| Crystal | Symmetry | System | Method | Remark | Result |
|---|---|---|---|---|---|
| pyrochlore Hf2Lu2O7 | - | - | PBEsol | - | shear modulus (Hill average) 103.3 GPa; Young's modulus (Hill average) 261.9 GPa; elastic constant C11 346.4 GPa; elastic constant C12 108.6 GPa; elastic constant C44 94.04 GPa |
| calcium zinc oxide Ca3ZnO4 | No. 123 | - | PBEsol | - | shear modulus (Hill average) 76.86 GPa; Young's modulus (Hill average) 190.4 GPa; elastic constant C11 216.9 GPa; elastic constant C12 68.70 GPa; elastic constant C13 71.16 GPa |
| indium copper scandium oxide InCuSc2O4 | No. 187 | - | r2SCAN | - | shear modulus (Hill average) 58.51 GPa; Young's modulus (Hill average) 153.8 GPa; elastic constant C11 227.9 GPa; elastic constant C12 68.09 GPa; elastic constant C13 80.77 GPa; elastic constant C33 360.5 GPa |
| SnGe2SiO8 | No. 3 | - | SevenNet-l3i5 (machine-learned potential) | - | shear modulus (Hill average) 110.4 GPa; Young's modulus (Hill average) 281.9 GPa; Poisson's ratio (Hill average) 0.277; longitudinal speed of sound in a polycrystal 7.750 km/s; transverse speed of sound in a polycrystal 4.304 km/s; elastic Debye temperature 668.0 K |
| Ni-Cu-Sn compound Ni3CuSn2 | No. 187 | - | MACE-MPA-0 (machine-learned potential) | - | shear modulus (Hill average) 25.90 GPa; Young's modulus (Hill average) 72.87 GPa; elastic constant C11 192.7 GPa; elastic constant C12 160.2 GPa; elastic constant C13 57.47 GPa; elastic constant C33 242.5 GPa |
| magnesium copper oxide Mg2Cu3O5 | No. 119 | - | SevenNet-0 (machine-learned potential) | - | shear modulus (Hill average) 19.51 GPa; Young's modulus (Hill average) 55.11 GPa; elastic constant C11 171.0 GPa; elastic constant C12 90.17 GPa; elastic constant C13 104.7 GPa; elastic constant C33 97.65 GPa |
| Cu3PO4F3 | No. 146 | - | MACE-MPA-0 (machine-learned potential) | - | shear modulus (Hill average) 10.00 GPa; Young's modulus (Hill average) 27.13 GPa; elastic constant C11 44.15 GPa; elastic constant C12 18.66 GPa; elastic constant C13 22.55 GPa; elastic constant C33 79.03 GPa |
| lithium vanadium niobium oxide Li2VNbO6 | No. 148 | - | r2SCAN | - | shear modulus (Hill average) 111.2 GPa; Young's modulus (Hill average) 269.5 GPa; elastic constant C11 301.1 GPa; elastic constant C12 58.80 GPa; elastic constant C13 94.21 GPa |
| HfTi2SiO8 | C2/m | - | MACE-MPA-0 (machine-learned potential) | - | shear modulus (Hill average) 117.5 GPa; Young's modulus (Hill average) 298.2 GPa; Poisson's ratio (Hill average) 0.269; longitudinal speed of sound in a polycrystal 8.057 km/s; transverse speed of sound in a polycrystal 4.527 km/s; elastic Debye temperature 687.3 K |
| SnGe2N4 | No. 160 | - | PET-OMAD-S (machine-learned potential) | - | shear modulus (Hill average) 133.2 GPa; Young's modulus (Hill average) 327.0 GPa; elastic constant C11 408.7 GPa; elastic constant C12 109.9 GPa; elastic constant C13 83.43 GPa; elastic constant C33 425.8 GPa |
| In8P5As2Sb | No. 160 | - | PET-OMat-S (machine-learned potential) | - | shear modulus (Hill average) 25.27 GPa; Young's modulus (Hill average) 65.06 GPa; elastic constant C11 89.86 GPa; elastic constant C12 32.86 GPa; elastic constant C13 28.60 GPa; elastic constant C33 98.94 GPa |
| GePt3S4 | Pmmm | - | PET-OMAD-S (machine-learned potential) | - | shear modulus (Hill average) 19.28 GPa; Young's modulus (Hill average) 53.77 GPa |
| barium aluminum tin oxide BaAl2SnO6 | No. 123 | - | MACE-MPA-0 (machine-learned potential) | - | shear modulus (Hill average) 36.81 GPa; Young's modulus (Hill average) 102.7 GPa; elastic constant C11 193.7 GPa; elastic constant C12 177.7 GPa; elastic constant C13 112.8 GPa; elastic constant C33 279.9 GPa |
| platinum palladium silicide PtPdSi2 | No. 4 | - | PET-OMat-S (machine-learned potential) | - | shear modulus (Hill average) 64.75 GPa; Young's modulus (Hill average) 170.8 GPa; Poisson's ratio (Hill average) 0.319; longitudinal speed of sound in a polycrystal 5.000 km/s; transverse speed of sound in a polycrystal 2.576 km/s; elastic Debye temperature 346.5 K |
| V3C2F | No. 115 | - | PET-OMat-S (machine-learned potential) | - | shear modulus (Hill average) 89.80 GPa; Young's modulus (Hill average) 225.4 GPa; elastic constant C11 327.6 GPa; elastic constant C12 36.74 GPa; elastic constant C13 86.24 GPa; elastic constant C33 306.9 GPa |
| Hg3Cd3S5Se | No. 156 | - | PET-OMAD-S (machine-learned potential) | - | shear modulus (Hill average) 14.33 GPa; Young's modulus (Hill average) 39.69 GPa; elastic constant C11 77.70 GPa; elastic constant C12 51.14 GPa; elastic constant C13 41.93 GPa; elastic constant C33 90.63 GPa |
| rock-salt InN | No. 225 | lattice fixed to that of ScN | MACE-MPA-0 (machine-learned potential) | - | shear modulus (Hill average) 139.1 GPa; Young's modulus (Hill average) 364.6 GPa; elastic constant C11 524.5 GPa; elastic constant C12 218.9 GPa; elastic constant C44 130.6 GPa; Poisson's ratio (Hill average) 0.311 |
| SnGaInMgN4 | No. 6 | - | PBEsol | - | shear modulus (Hill average) 66.51 GPa; Young's modulus (Hill average) 172.3 GPa |
| SnHfSi2O8 | No. 47 | - | MACE-MPA-0 (machine-learned potential) | - | shear modulus (Hill average) 110.7 GPa; Young's modulus (Hill average) 281.8 GPa; Poisson's ratio (Hill average) 0.273; longitudinal speed of sound in a polycrystal 7.472 km/s; transverse speed of sound in a polycrystal 4.175 km/s; elastic Debye temperature 632.2 K |
| Mn-Fe compound MnFe3 | No. 221 | - | MEAM (force field) | - | shear modulus (Hill average) 46.35 GPa; Young's modulus (Hill average) 127.1 GPa; elastic constant C11 193.3 GPa; elastic constant C12 149.3 GPa; elastic constant C44 75.92 GPa; Poisson's ratio (Hill average) 0.371 |
| Cu2NiAl | F-43m | - | PET-OMat-S (machine-learned potential) | - | shear modulus (Hill average) 33.89 GPa; Young's modulus (Hill average) 94.57 GPa; elastic constant C11 151.9 GPa; elastic constant C12 149.3 GPa; elastic constant C44 106.9 GPa; Poisson's ratio (Hill average) 0.395 |
| cadmium zinc oxide CdZn2O3 | No. 186 | - | PBEsol | - | shear modulus (Hill average) 28.61 GPa; Young's modulus (Hill average) 79.75 GPa; elastic constant C11 160.5 GPa; elastic constant C12 100.1 GPa; elastic constant C13 101.4 GPa; elastic constant C33 210.8 GPa |
| NaBi2 | Fd-3m | - | PET-OMat-S (machine-learned potential) | - | shear modulus (Hill average) 4.66 GPa; Young's modulus (Hill average) 13.34 GPa; elastic constant C11 33.45 GPa; elastic constant C12 31.35 GPa; elastic constant C44 11.02 GPa; Poisson's ratio (Hill average) 0.431 |
| copper scandium aluminum oxide Cu2ScAlO4 | No. 10 | - | SevenNet-0 (machine-learned potential) | - | shear modulus (Hill average) 52.58 GPa; Young's modulus (Hill average) 139.9 GPa |
| Zn4SSe2Te | No. 39 | - | Stillinger-Weber (force field) | - | shear modulus (Hill average) 33.44 GPa; Young's modulus (Hill average) 87.50 GPa; highest zone-centre vibration of the computed cell 426.1 cm⁻¹; energy relative to the I-4 order 0.823 meV/atom |
| IrCoSi4 | R-3m | - | MACE-MPA-0 (machine-learned potential) | - | shear modulus (Hill average) 37.91 GPa; Young's modulus (Hill average) 106.0 GPa; elastic constant C11 228.7 GPa; elastic constant C12 142.1 GPa; elastic constant C13 146.3 GPa; elastic constant C33 248.1 GPa |
| PdFe2 | C2/m | - | PET-OMat-S (machine-learned potential) | not the ground state; doubtful: it relaxed to a cell whose proportions differ from the given one's by over 8% | shear modulus (Hill average) 20.27 GPa; Young's modulus (Hill average) 58.21 GPa; highest zone-centre vibration of the computed cell 266.1 cm⁻¹; Poisson's ratio (Hill average) 0.436; longitudinal speed of sound in a polycrystal 4.418 km/s; transverse speed of sound in a polycrystal 1.490 km/s |
| Rb2SeBr6 | No. 225 | lattice fixed to that of K2SeBr6 | PBEsol | - | shear modulus (Hill average) 8.56 GPa; Young's modulus (Hill average) 22.07 GPa; elastic constant C11 25.19 GPa; elastic constant C12 13.54 GPa; elastic constant C44 11.08 GPa |
| KLaHf2Se6 | P4/mmm | - | SevenNet-l3i5 (machine-learned potential) | - | shear modulus (Hill average) 22.47 GPa; Young's modulus (Hill average) 60.40 GPa; elastic constant C11 117.4 GPa; elastic constant C12 30.34 GPa; elastic constant C13 39.16 GPa; elastic constant C33 130.1 GPa |
| MnNbSb2 | P-3m1 | - | PET-OMat-S (machine-learned potential) | - | shear modulus (Hill average) 50.49 GPa; Young's modulus (Hill average) 127.0 GPa; elastic constant C11 119.5 GPa; elastic constant C12 57.22 GPa; elastic constant C13 74.41 GPa; elastic constant C33 144.1 GPa |
| copper gallium indium oxide Cu2GaInO4 | No. 164 | - | r2SCAN | - | shear modulus (Hill average) 46.72 GPa; Young's modulus (Hill average) 127.2 GPa; elastic constant C11 200.8 GPa; elastic constant C12 92.09 GPa; elastic constant C13 111.2 GPa |
| Cu2SnGeO6 | R3 | - | MACE-MPA-0 (machine-learned potential) | - | shear modulus (Hill average) 50.54 GPa; Young's modulus (Hill average) 138.4 GPa; elastic constant C11 260.5 GPa; elastic constant C12 154.0 GPa; elastic constant C13 126.8 GPa; elastic constant C33 253.8 GPa |